Computed values

## bare β-Si3N4(0001), C atom (bonded to H and 2 C) of intact adsorbed aniline, coverage 0.67 per nm²
r2SCAN ΔSCF on r2SCAN+rVV10 geometries results
remark: its lab check passed, but had no case like this; the surface is metastable, as it has a lower form
C 1s XPS binding energy referred to the vacuum level of the surface before adsorption and calibrated to a single measured peak: 290.57 eV